{"compound": "Ru(acac) adsorbed on Al-terminated RuAl(100) precovered with 7.4 Al per nm²", "system": "1.61 nm² cell, acac: acetylacetonate", "method": "r2SCAN+rVV10//rev-vdW-DF2", "remark": "the same calculation in rev-vdW-DF2 missed its lab check on clean surfaces; the surface itself rearranges", "formation energy (against Ru(s), CH4(g), H2O(g) and H2(g)) [eV]": 3.56}
{"compound": "clean AlSb(110)", "system": "neutral Ge atom on Al's site, 1.61 nm² cell", "method": "r2SCAN+rVV10", "remark": "this method missed its lab check", "segregation energy from the sixth atomic layer to the top atomic layer (negative if favourable) [eV]": -0.68, "segregation energy from the sixth atomic layer to the second atomic layer (negative if favourable) [eV]": -0.12, "segregation energy from the sixth atomic layer to the third atomic layer (negative if favourable) [eV]": -0.18, "segregation energy from the sixth atomic layer to the fourth atomic layer (negative if favourable) [eV]": -0.01}